Simulation summary

Q: What does PBEsol on HSE06 geometries give for lanthanum on the zirconium site next to gallium on the zirconium site in baddeleyite (O2Zr) (charge -1, spin 1/2, about C1 symmetry, nucleus: Zr with 7 O at 2.02 to 2.34 Å, 2.14 Å from the atom with the most spin) (remark: this charge is never the stable one)?
A: The quadrupole coupling eQVzz/h of ⁹¹Zr is -28.0 MHz and the net spin on the atom (in its Voronoi cell) is 0.000 electrons.

Task: estimate the HSE06 hybrid DFT result for an oxygen vacancy next to lanthanum on the hafnium site in ordered Hf0.5Zr0.5O2 (space group Pc) (polar orthorhombic phase, Hf and Zr in alternate (001) planes, charge -2, spin 1/2, on the O site with 2 Hf and 1 Zr at a mean 2.11 Å, about C1 symmetry, nucleus: Zr with 6 O at 2.05 to 2.38 Å, 5.06 Å from the atom with the most spin) (remark: not checked against measurements).
Answer: quadrupole coupling eQVzz/h of ⁹¹Zr -36.6 MHz and field-gradient asymmetry η 0.70